magnesium manganese oxide (Mg₃Mn₂O₅) [C2/m], neutral Mn_Mg center (site 2 of 2), 30 atoms/cell
functional: GGA-PBEsol
remark: not the ground state
average outward displacement of the defect's nearest neighbors: 0.049 Å
maximum atomic displacement in the host lattice: 0.059 Å

FeSr₂O₃Cl [P4/nmm]
functional: GGA-PBEsol
remark: not the ground state
magnetic moment per atom: 0.6 μB per atom